According to LDA, the (001) surface of PuB12 in Fm-3m (11.1 Å film) has a workfunction of 5.31 eV.
According to HSE06, the (0001) facet of Ge₄Ti₆Zr in R3̄m, #166 (d_slab = 21.1 Å) has a workfunction of 4.60 eV.
According to HSE06, the (0001) facet of AlCuW in P3₁12, #151 (d_slab = 10.6 Å) has a workfunction of 4.51 eV.
According to r2SCAN, Hf_{Ta}⁰ in a sheet of Hf₂Se₆Ta (supercell of 36 atoms) has a workfunction of 5.01 eV.
At the r2SCAN level, the (10-10) surface of Pd3Au3Ga2 in P-62m (6.1 Å film) (remark: doubtful) shows a workfunction of 4.88 eV.
At the PBEsol level, a (010) surface slab of NiPt₃W (film thickness ~14 Å, plane indexed on the ordered lattice, Au replacing the outermost Pt atoms) shows a workfunction of 5.30 eV.
According to HISS, the (100) surface of Hf2Zr3C5 in C2/m (9.5 Å film) has a workfunction of 3.53 eV.
According to r2SCAN, the (1 0 0) facet of C₂NbTa in P4/nmm, #129 (d_slab = 7.9 Å) has a workfunction of 3.85 eV.